Task: estimate the optB88-vdW result for ZrCuF₆ in I4/m, #87.
Answer: largest spin moment on one atom 0.750 μB